Calculated properties

[r2SCAN] iron dinitride in Pnnm, (010)-oriented surface, slab thickness = 4.6 Å: work function Φ = 4.5 eV
[PBEsol] Ga4CoRu2Sc in R-3m, (11-20)-oriented surface, slab thickness = 10.6 Å: work function Φ = 4.5 eV